Calculated properties

the reaction Rh(acac)(cod)* → Rh(cyclo[CCH2CH2CHCHCH2CH2CH])(acac)* + H* on Rh(211) precovered with 7.9 O per nm² (1.78 nm² cell, acac: acetylacetonate, cod: 1,5-cyclooctadiene) was studied in RPBE//rev-vdW-DF2 (remark: the surface itself rearranges; any barrier to entering the layer is left out), where its ETS − E(gas-phase reactant) equals 1.87 eV.
Within optB88-vdW//rev-vdW-DF2, the reaction BH3* → BH2* + H* on Mo(110) precovered with 2.7 N(CH3)2 per nm² (1.12 nm² cell) (remark: the same calculation in rev-vdW-DF2 missed its lab check on clean surfaces' barriers; any barrier to entering the layer is left out) is found to have an ETS − E(gas-phase reactant) of -2.55 eV.
Within optB88-vdW//rev-vdW-DF2, the reaction BH2F* → BH2* + F* on Ir(100) (remark: the same calculation in rev-vdW-DF2 missed its lab check; the path may rise further; only an estimate, as no saddle converged; a reactant or product has no intact minimum; further bonds break past the saddle) is found to have an ETS − E(gas-phase reactant) of -0.16 eV.
Within rev-vdW-DF2, the reaction Ru(EtCp)(dmpd)* → Ru(EtCp)* + dmpd* on Ru(10-15) precovered with 5.9 CO per nm² (1.69 nm² cell, dmpd: 2,4-dimethylpentadienyl) (remark: this method missed its lab check on clean surfaces' barriers; the barrier may be too high, as the path starts above the reactants' lowest state; any barrier to entering the layer is left out; only an estimate, as no saddle converged) is found to have an ETS − E(gas-phase reactant) of -3.26 eV.
Within RPBE//rev-vdW-DF2, the reaction Al(N(CH3)2)3* → Al(N(CH3)2)2* + N(CH3)2* on Al/Sc-terminated Al3Sc(111) precovered with 2.0 (MeCp) per nm² (2.03 nm² of surface per periodic cell) (remark: the surface itself rearranges) is found to have an ETS − E(gas-phase reactant) of 1.48 eV and a transition-state destabilisation relative to the clean surface, both energies referenced to the gas (positive = less stable) of 1.24 eV.
SiH3Cl* → SiH3* + Cl* on tetragonal MoSi2(112), Si-terminated, 9.7 CO nm⁻² precoverage (1.24 nm² of surface per periodic cell) was studied in optB88-vdW//rev-vdW-DF2 (remark: the same calculation in rev-vdW-DF2 missed its lab check on clean surfaces' barriers; the layer has a lower arrangement that the search missed; the surface itself rearranges; counts from the reactant's rearranged layer; the top may be too high, as its layer is in a higher form than the reactant's; may include a further rebuilding of the surface; only an estimate, as no saddle converged), where its ETS − E(gas-phase reactant) equals 1.64 eV.
CH3CH2OH* dissociation to CH3CH2O* + H* at the (111) surface of platinum was studied in RPBE//rev-vdW-DF2, where its ETS − E(gas-phase reactant) equals 1.00 eV.
Within r2SCAN+rVV10//rev-vdW-DF2, Si3H8* dissociation to SiH3SiHSiH3* + H* on the (111) face of Si-terminated CoSi2 carrying 3.6 CO per nm² (1.12 nm² of surface per periodic cell) (remark: the same calculation in rev-vdW-DF2 missed its lab check on clean surfaces' barriers; any barrier to entering the layer is left out) is found to have an ETS − E(gas-phase reactant) of 0.01 eV.
the reaction SiH4* → SiH3* + H* on Ni/Si-terminated NiSi(111) precovered with 1.9 dmap per nm² (1.54 nm² cell, dmap: 1-dimethylamino-2-propoxide) was studied in r2SCAN+rVV10//rev-vdW-DF2 (remark: the same calculation in rev-vdW-DF2 missed its lab check on clean surfaces' barriers; the layer has a lower arrangement that the search missed), where its ETS − E(gas-phase reactant) equals -0.07 eV.
the reaction Ti(CH3)2Cp2* → Ti(cyclo[CCHCHCHCH])(CH3)2(Cp)* + H* on Si-terminated C54-TiSi2(111) precovered with 13.2 H per nm² (1.82 nm² of surface per periodic cell) was studied in RPBE//rev-vdW-DF2 (remark: the layer has a lower arrangement that the search missed; the surface itself rearranges; counts from the reactant's rearranged layer; the top may be too high, as its layer is in a higher form than the reactant's; the search may have missed a lower arrangement of the layer; may include a further rebuilding of the surface), where its ETS − E(gas-phase reactant) equals 2.50 eV and its transition-state destabilisation relative to the clean surface, both energies referenced to the gas (positive = less stable) equals 0.55 eV.